Computed values

silver chromium disulfide (AgCrS<sub>2</sub>) (No. 160), spins antiparallel between neighbouring (10-11) planes | DFT (PBE) (remark: doubtful: it includes the strain energy of another functional's geometry) | energy relative to the FM-initialized state 23.42 meV per Cr atom
perovskite yttrium chromite, spins antiparallel between neighbouring (110) planes | AM05 (remark: doubtful: it includes the strain energy of another functional's geometry) | energy relative to the FM-initialized state -45.96 meV per Cr atom
CrTaN2 (P4/mmm), spins alternating (001) planes | TPSS (remark: doubtful: it includes the strain energy of another functional's geometry) | energy relative to the FM-initialized state 92.44 meV per Cr atom
ordered Ba<sub>0.5</sub>Ca<sub>0.5</sub>CrO<sub>3</sub> (No. 123), spins antiparallel between neighbouring (001) planes | r2SCAN+rVV10 (remark: doubtful: it includes the strain energy of another functional's geometry) | energy relative to the FM-initialized state -31.53 meV per Cr atom
spinel cadmium chromium sulfide, treated as non-magnetic | DFT (PBEsol) | energy relative to the FM-initialized state 1160 meV per Cr atom
CuAl2-type chromium diantimonide (No. 140), treated as non-magnetic | DFT-LDA (remark: doubtful: it includes the strain energy of another functional's geometry) | energy relative to the FM-initialized state 199.8 meV per Cr atom
AuInCr4S8 (F-43m), no spin | PBE+rVV10L (remark: doubtful: it includes the strain energy of another functional's geometry) | energy relative to the FM-initialized state 589.2 meV per Cr atom
NiAs-type chromium antimonide, treated as non-magnetic | DFT (PBEsol) (remark: doubtful: it includes the strain energy of another functional's geometry) | energy relative to the FM-initialized state 261.0 meV per Cr atom
NiAs-type chromium monotelluride, treated as non-magnetic | DFT (PBEsol) (remark: doubtful) | energy relative to the FM-initialized state 280.7 meV per Cr atom
chromium monosilicide (CrSi) (No. 194), treated as non-magnetic | DFT (PBEsol) (remark: doubtful: it includes the strain energy of another functional's geometry) | energy relative to the FM-initialized state 7.44 meV per Cr atom
CaCr<sub>4</sub>S<sub>8</sub> (No. 166), treated as non-magnetic | DFT (PBE) (remark: doubtful: it includes the strain energy of another functional's geometry) | energy relative to the FM-initialized state 650.5 meV per Cr atom
α-CsCrCl3 (P63/mmc), spins alternating (0001) planes | DFT-LDA (remark: doubtful: it includes the strain energy of another functional's geometry) | energy relative to the FM-initialized state -36.95 meV per Cr atom
chromium dioxide (CrO<sub>2</sub>) (No. 62), treated as non-magnetic | DFT (PBE) (remark: doubtful: it includes the strain energy of another functional's geometry) | energy relative to the FM-initialized state 521.6 meV per Cr atom
chromium(II,III) fluoride (Cr<sub>2</sub>F<sub>5</sub>) (No. 15), treated as non-magnetic | vdW-DF2 | energy relative to the FM-initialized state 1909 meV per Cr atom
chromium sulfide bromide (CrSBr) (No. 59), spins antiparallel between neighbouring (010) planes | LDA+U (remark: doubtful: it includes the strain energy of another functional's geometry) | energy relative to the FM-initialized state 53.36 meV per Cr atom
silver chromium diselenide (AgCrSe<sub>2</sub>) (No. 160), spins antiparallel between neighbouring (10-10) planes | DFT-LDA (remark: doubtful: it includes the strain energy of another functional's geometry) | energy relative to the FM-initialized state 28.24 meV per Cr atom
CrGe<sub>3</sub>Y (No. 194), spins antiparallel between neighbouring (0001) planes | DFT (r2SCAN) (remark: doubtful: it includes the strain energy of another functional's geometry) | energy relative to the FM-initialized state 134.6 meV per Cr atom
CrKLaO<sub>4</sub> (No. 65), spins antiparallel between neighbouring (001) planes | DFT (PBEsol) (remark: doubtful: it includes the strain energy of another functional's geometry) | energy relative to the FM-initialized state 2.45 meV per Cr atom
chromium ditelluride (CrTe<sub>2</sub>) (No. 205), treated as non-magnetic | revPBE (remark: doubtful: it includes the strain energy of another functional's geometry) | energy relative to the FM-initialized state 973.6 meV per Cr atom
KCrS2 (R-3m), no spin | PBEsol+U (remark: doubtful: it includes the strain energy of another functional's geometry) | energy relative to the FM-initialized state 3751 meV per Cr atom
Br<sub>2</sub>Cr<sub>2</sub>IP (No. 25), spins antiparallel between neighbouring (110) planes | DFT-LDA (remark: doubtful: it includes the strain energy of another functional's geometry) | energy relative to the FM-initialized state 138.9 meV per Cr atom
spinel CdCr2O4 (Fd-3m), spins alternating (001) planes | DFT (PBE) (remark: doubtful: it includes the strain energy of another functional's geometry) | energy relative to the FM-initialized state 4.84 meV per Cr atom
scandium chromite (ScCrO<sub>3</sub>) (No. 161), treated as non-magnetic | DFT (PBE) | energy relative to the FM-initialized state 1224 meV per Cr atom
B<sub>2</sub>CrZr<sub>2</sub> (No. 127), treated as non-magnetic | WC (remark: doubtful: it includes the strain energy of another functional's geometry) | energy relative to the FM-initialized state 1.06 meV per Cr atom